compound	symmetry	case	functional	result
In2Ga3As2Sb3	Imm2	(1 0 0) surface plane, film thickness 8.6 Å	r²SCAN	ionization energy 4.75 eV
stannite Cu2ZnGeTe4	-	Nb-on-Cu substitution (NbCu), 1 out of 8	GGA-PBEsol	ΔE_sub 1.58 eV
Sr3Ti2O6	I4/mmm	N substituting for O (next to 1 Ti), 16.7% N	HSE12s+SOC	DOS near EF (about ±0.4 eV) 0.156 states/eV per atom
Ti2Zr2Se7Te	Pm	-	rev-vdW-DF2	DOS near EF (about ±0.4 eV) 0.315 states/eV per atom